Calculated properties

Crystal & Case & Method & Remark & E_ads of the molecule (negative = bound) [eV] \\
\hline
clean W(110) & bis(tert-butylimido)bis(dimethylamido)molybdenum adsorbed on a full inhibitor layer of pyridine (bound by pyridine → C5H4N* + ½ H2; 4.7 per nm²), 1.48 nm² of surface per supercell & r2SCAN+rVV10 & not checked against measurements & -0.74 \\
amorphous SiO2 surface with an OH density of 4.1 nm⁻² & MoO2Cl2 adsorbed on a full inhibitor layer of dichlorodimethylsilane (bound by SiMe2Cl2 + H* → SiC2H6Cl* + HCl; 2.8 per nm²), 1.45 nm² of surface per supercell & rev-vdW-DF2//r2SCAN+rVV10 & not checked against measurements; one patch of a glass that a learned potential made; the slab has a lower form & -0.37 \\